Task: estimate the r²SCAN with HSE06 band edges result for Na at the Mg position (NaMg) in cubic MgO in Fm-3m, #225 (remark: a further charge may be stable; this method missed its lab check).
Answer: highest stable charge state 0.00 e and q_min (lowest stable charge state) -1 e

Task: estimate the hybrid DFT (HSE06) result for K at the Sn position (KSn) in rutile SnO2 in P42/mnm, #136.
Answer: highest stable charge state 1 e and q_min (lowest stable charge state) -3 e

Q: What does hybrid DFT (HSE06) give for an interstitial Pd atom (Pd_{i}) in rutile TiO2 in P42/mnm, #136 (remark: a further charge may be stable; a lower state may be missing; this method missed its lab check)?
A: The highest stable charge state is 4 e and the q_min (lowest stable charge state) is 0.00 e.

Q: What does r²SCAN with HSE06 band edges give for an interstitial H atom (H_{i}) in tetragonal ordered Ge0.25Si0.75 in P-4m2, #115 (alloy with an ordered atomic arrangement) (remark: a lower state may be missing; this method missed its lab check)?
A: The highest stable charge state is 1 e and the q_min (lowest stable charge state) is -1 e.

Q: What does hybrid DFT (HSE06) give for Si at the Al position (SiAl) in cubic AlSb (remark: this method missed its lab check)?
A: The highest stable charge state is 1 e and the q_min (lowest stable charge state) is -1 e.

Task: estimate the DD-RSH-CAM result for Zr at the Mo position (ZrMo) in molybdenite (MoS2) in P63/mmc, #194.
Answer: highest stable charge state 0.00 e and q_min (lowest stable charge state) -2 e

Task: estimate the DD-RSH-CAM result for an interstitial Ti atom (Ti_{i}) in alpha-As2Se3 (remark: a lower state may be missing; this method missed its lab check).
Answer: highest stable charge state 3 e and q_min (lowest stable charge state) -2 e

Q: What does r²SCAN with HSE06 band edges give for La at the Al position (LaAl) in YAG (Y3Al5O12) (Wyckoff 16a site, 6-fold coordinated by O, mean neighbour distance 1.92 Å) (remark: a further charge may be stable)?
A: The highest stable charge state is 1 e and the q_min (lowest stable charge state) is 0.00 e.

Q: What does DD-RSH-CAM give for an interstitial Mg atom (Mg_{i}) in hexagonal BN (remark: a lower state may be missing; the carriers may be the host's own; a further charge may be stable; this method missed its lab check)?
A: The highest stable charge state is 2 e and the q_min (lowest stable charge state) is 0.00 e.

Q: What does r²SCAN+rVV10 with HSE06 band edges give for Al at the Ge position (AlGe) in rhombohedral GeTe (remark: this method missed its lab check)?
A: The highest stable charge state is 1 e and the q_min (lowest stable charge state) is -1 e.

Q: What does hybrid DFT (HSE06) give for I at the Se position (ISe) in orthorhombic GeAsSe in Pnna, #52 (remark: this method missed its lab check)?
A: The highest stable charge state is 1 e and the q_min (lowest stable charge state) is -1 e.

Q: What does r²SCAN+rVV10 with HSE06 band edges give for N on Te's site in ZnTe in F-43m (remark: this method missed its lab check)?
A: The highest stable charge state is 0.00 e and the q_min (lowest stable charge state) is -1 e.

Task: estimate the hybrid DFT (HSE06) result for P on Hf's site in HfZrO4 in P-1 (an ordered alloy) (remark: this method missed its lab check).
Answer: highest stable charge state 1 e and q_min (lowest stable charge state) -1 e

Q: What does r²SCAN+rVV10 with HSE06 band edges give for Zn on Sb's site in orthorhombic Sb2Se3 in Pnma (on the 4c site with 6 Se neighbours at a mean 2.95 Å) (remark: this method missed its lab check)?
A: The highest stable charge state is 1 e and the q_min (lowest stable charge state) is -1 e.

Task: estimate the r²SCAN with HSE06 band edges result for an interstitial F atom (F_{i}) in FeSi-type RuSi (remark: a lower state may be missing; this method missed its lab check).
Answer: highest stable charge state 1 e and q_min (lowest stable charge state) 0.00 e

Task: estimate the DD-RSH-CAM result for N at the O position (NO) in rhombohedral ZnInGaO4 in R3m, #160 (Wyckoff 3a site, 3-fold coordinated by Ga, mean neighbour distance 1.91 Å) (remark: this method missed its lab check).
Answer: highest stable charge state 1 e and q_min (lowest stable charge state) -1 e

Task: estimate the DD-RSH-CAM result for an interstitial Ar atom (Ar_{i}) in monoclinic Ga2O3 (remark: the carriers may be the host's own; a lower state may be missing; the guest may have taken a host atom's site; this method missed its lab check).
Answer: highest stable charge state 2 e

Task: estimate the DD-RSH-CAM result for In on Al's site in wurtzite AlN in P63mc (remark: a charge may not be stable).
Answer: highest stable charge state 0.00 e and q_min (lowest stable charge state) -2 e

Task: estimate the r²SCAN with HSE06 band edges result for an interstitial Si atom (Si_{i}) in monoclinic ZrO2 (remark: a further charge may be stable; a lower state may be missing).
Answer: highest stable charge state 4 e and q_min (lowest stable charge state) 0.00 e

Q: What does hybrid DFT (HSE06) give for an interstitial H atom (H_{i}) in c-Si?
A: The highest stable charge state is 1 e and the q_min (lowest stable charge state) is -1 e.

Task: estimate the r²SCAN with HSE06 band edges result for La at the In position (LaIn) in monoclinic ordered In0.125Al0.875N in Cm, #8 (alloy with an ordered atomic arrangement).
Answer: highest stable charge state 1 e and q_min (lowest stable charge state) 0.00 e

Q: What does hybrid DFT (HSE06) give for Sn on Sc's site in ScAl7N8 in Cm (an ordered alloy) (remark: this method missed its lab check)?
A: The highest stable charge state is 1 e and the q_min (lowest stable charge state) is -1 e.

Q: What does DD-RSH-CAM give for an interstitial P atom (P_{i}) in zinc-blende Ge0.5Si0.5 in F-43m, #216 (remark: a lower state may be missing; this method missed its lab check)?
A: The highest stable charge state is 1 e and the q_min (lowest stable charge state) is -1 e.

Q: What does r²SCAN with HSE06 band edges give for Br at the C position (BrC) in zinc-blende SiC (remark: a further charge may be stable)?
A: The highest stable charge state is 3 e and the q_min (lowest stable charge state) is 0.00 e.